Simulation summary

* silicon, osmium interstitial, charge -1, spin 1/2, about D2d symmetry, nucleus: Si with 4 Si at 2.35 to 2.36 Å, 4.48 Å from the atom with the most spin, mean of 4 alike: HSE06 spin-up minus spin-down electron count in the atom's Voronoi cell 0.002 electrons